Simulation summary

Formula & Symmetry & Case & Theory & Remark & Result \\
\hline
B6Ba7O18Ti & R-3, No. 148 & - & r2SCAN & - & static dielectric constant 14 \\
aluminium trifluoride (AlF3) & Im-3, No. 204 & holes & r2SCAN+SOC & The holes are so heavy that they may hop rather than move in bands, which the calculation assumes & 300 K Seebeck coefficient when doped to 1e+18 carriers per cubic centimeter 823 μV/K; 300 K Seebeck coefficient when doped to 1e+19 carriers per cubic centimeter 624 μV/K; 300 K Seebeck coefficient when doped to 1e+20 carriers per cubic centimeter 427 μV/K; 300 K Seebeck coefficient when doped to 1e+21 carriers per cubic centimeter 234 μV/K \\
BaCaTe3Zn & Cmcm, No. 63 & electrons & HSE06+SOC & - & 600 K Seebeck coefficient when doped to 1e+18 carriers per cubic centimeter -477 μV/K; 600 K Seebeck coefficient when doped to 1e+19 carriers per cubic centimeter -283 μV/K; 600 K Seebeck coefficient when doped to 1e+20 carriers per cubic centimeter -117 μV/K \\
pyrite-type ruthenium ditelluride & - & electrons & r2SCAN+SOC & The undoped crystal's own electrons and holes change the coefficient by 10 μV/K or more up to 10¹⁸ per cm³ at 300 K, up to 10¹⁹ at 600 K and up to 10¹⁹ at 900 K, and the second set's often at heavier doping and lower temperature too. Those values hang on the gap, and on giving electrons and holes the same relaxation time. r2SCAN usually makes a gap too narrow. HSE06 gives these bands a gap of 0.72 eV & 900 K Seebeck coefficient when doped to 1e+18 carriers per cubic centimeter -120 μV/K; 900 K Seebeck coefficient when doped to 1e+19 carriers per cubic centimeter -124 μV/K; 900 K Seebeck coefficient when doped to 1e+20 carriers per cubic centimeter -110 μV/K \\
LiN2P & I-42d, No. 122 & - & r2SCAN & signs depend on the cell's orientation & ionic contribution to the Pockels coefficient r41 -0.04 pm/V; ionic contribution to the Pockels coefficient r63 0.63 pm/V \\
Ba2Se4Ti & P2_1/m, No. 11 & - & r2SCAN+rVV10 & - & F_vib(50 K) 24 meV per atom; F_vib(100 K) 17 meV per atom; F_vib(200 K) -11 meV per atom; F_vib(298 K) -49 meV per atom; F_vib(600 K) -211 meV per atom; F_vib(1000 K) -484 meV per atom \\
Cs3GeF7 & P4/mbm & electrons & r2SCAN+SOC & - & 900 K Seebeck coefficient when doped to 1e+18 carriers per cubic centimeter -562 μV/K; 900 K Seebeck coefficient when doped to 1e+19 carriers per cubic centimeter -365 μV/K; 900 K Seebeck coefficient when doped to 1e+20 carriers per cubic centimeter -179 μV/K \\
KNaO6V2 & C2/c, No. 15 & - & r2SCAN & without LO-TO splitting & maximum zone-center phonon frequency (no LO-TO splitting) 989 1/cm \\